Calculated properties

Q: What does r²SCAN give for hexagonal Ti3Fe3As2P (P-6, hexagonal)?
A: The ΔHf is -0.69 eV atom⁻¹.

Task: estimate the GGA-PBEsol result for monoclinic Cs2CdAsH (P2_1/m, monoclinic).
Answer: ΔHf -0.32 eV atom⁻¹

Q: What does DFT-LDA give for trigonal VMoC (P3m1, trigonal) (remark: doubtful: it includes the strain energy of another functional's geometry)?
A: The ΔHf is -0.35 eV atom⁻¹.

Task: estimate the r²SCAN result for monoclinic TiRuO4 (P2_1/c, monoclinic).
Answer: ΔHf -2.23 eV atom⁻¹